According to spin-polarised G0W0 from r²SCAN+U, Cu3HgMnSbO6 (space group P1) (start: r²SCAN+U) has an energy of the lowest unoccupied d state above the CBM (G0W0 from r2SCAN+U) of 0.00 eV.
According to DFT-r2SCAN, Ce2MnSe4(11-1) (space group P21) (remark: may be polar) has a surface energy per unit area of 0.47 J m-2.